Calculated properties

| Compound | Space group | System | Functional | Remark | Result | experiment |
|---|---|---|---|---|---|---|
| Gd₇Cu₁₆TaO₃₂ | P2 | - | r2SCAN+U | - | bulk elastic modulus 174 GPa | - |
| Ti₃SnO₈ | Cmmm | - | r2SCAN+U (on a learned potential's structures, which DFT didn't relax again where its forces were small, with any size correction from that potential's own relaxations) | here with no correction for the supercell's size | migration energy for vacancy-mediated O diffusion along the most favorable pathway 1.42 eV | - |
| B3Se2S | C2/m | - | HSE06 | - | calculated lowest direct bandgap 3.61 eV; bandgap calculated with spin–orbit coupling (SOC) 3.40 eV; crystallographic density D_x 3.37 g/cm^3; E_hull (compound itself excluded from the hull) 9 meV atom⁻¹ | - |
| CsGaGe₄Se₁₀ | I-4 | - | a fit to the RPA's screening (on r2SCAN's bands) | - | range-separation parameter of the model dielectric function 1.07 Å⁻¹ | - |
| pyrite-type SnO₂ | - | - | HSE06 | - | calculated lowest direct bandgap 2.66 eV | SnO2 (P42/mnm): band gap 3.5 eV (approximate) |
| CsRb₃MgF₆ | R-3c | - | r²SCAN | - | V/N 20 Å³/atom | - |
| Al₄SbSiTe₃ | C2/m | - | r2SCAN+D4 | - | V/N 30 Å³/atom | - |
| La₁₂ZrPd₁₂Sn₁₁ | Amm2 | interstitial H | r²SCAN | - | H–host binding energy for a single guest atom 0.92 eV; volume change on inserting one H atom 2.1 Å^3; change in total magnetic moment of the cell on adding one H atom -0.97 μ_B | - |
| Pd3Au6Sn | Cmmm | (010) surface | r2SCAN+rVV10 | - | E_surf 1.4 J/m^2 | - |
| Ni₃AuN | Pm-3m | (111) facet | PBEsol | - | E_surf 1.9 J/m^2 | - |
| TlV₃O₈ | P2₁/m | - | HSE06 under pressure (with r2SCAN+rVV10's cells and pressures) | - | HSE06 volume deformation potential of the minimum direct band gap 6.08 eV | - |
| Rb₂ZnH₄ | Pnma | (111) facet | r²SCAN | - | E_surf 0.3 J/m^2 | - |
| PbBiAl₂O₅F | P4/m | - | r²SCAN | - | net magnetic moment μ 0.0 μB/atom | - |
| Rb2MgHfO2F4 | P4/mmm | - | G₀W₀@r2SCAN | - | calculated direct–fundamental quasiparticle gap difference (G₀W₀, electron–hole interaction neglected) 0.64 eV | - |
| Nb₉B₂N₈ | P-6m2 | (10-13) facet | r²SCAN | - | E_surf 2.7 J/m^2 | - |
| Ni3PdB2 | Fmm2 | - | r²SCAN | - | E_f -0.2 eV atom⁻¹ | - |
| Pb2Mn5O12 | C2/m | - | r2SCAN+U+rVV10 | - | calculated band gap E_g 1.7 eV | - |
| K8Tl3Ta2O6F9 | I4mm | - | r²SCAN | - | E_f -2.7 eV atom⁻¹ | - |
| Pb2SeF2 | I4/mmm | (001) surface | r2SCAN+rVV10 | - | E_surf 0.5 J/m^2 | - |
| BaTa2O6 | P4/mmm | (101) surface | r²SCAN | - | E_surf 0.9 J/m^2 | - |
| MgZrRh₂ | Fm-3m | - | r²SCAN | - | V/N 16 Å³/atom | - |
| Sn₄Sb₂Te | R-3m | - | r2SCAN+rVV10 | - | E_f -0.1 eV atom⁻¹ | - |
| Zr6AuAl2 | P-62m | - | r2SCAN+rVV10 | - | net magnetic moment μ 0.0 μB/atom | - |
| Zn₂InAlAs₂S₂ | P2₁ | (11-1) facet | r²SCAN | - | E_surf 0.6 J/m^2 | - |